According to r²SCAN, a Si vacancy with added 2 H near the interface of nitrided SiO2 on 4H-SiC(11-20) (2.2 Å into the 4H-SiC from interface 1) (remark: one site in one model; a metastable level in HSE06; the defect moves or rebonds away from this site; includes a wider rearrangement of the stack; the same calculation in HSE06 missed its lab check) has an E(+2/+1) − EV in terms of the 4H-SiC valence band edge of 0.47 eV.